According to DFT (r2SCAN), interstitial Mo in amorphous MgAl$_2$O$_4$ (charge state +3, ground-state site in each structural model, averaged over models) (remark: this method missed its lab check; a learned potential made the glass) has a NN distance around Mo of 2.04 Å. At the DFT (r2SCAN) level, interstitial Mo in amorphous Y$_2$O$_3$ (charge state +4, ground-state site in each structural model, averaged over models) (remark: this method missed its lab check; a learned potential made the glass) shows a NN distance around Mo of 1.90 Å.